formula & space group & system & theory & remark & luminescence band width at 300 K for capture of an electron by the defect with charge 0 [eV] \\
\hline
orthorhombic Y2TiO5 & Pnma & nitrogen at the oxygen position, on the 4c site with fractional coordinates (0.27, 0.25, 0.38) & r2SCAN with HSE06 band edges & further charges may be stable & 0.73 \\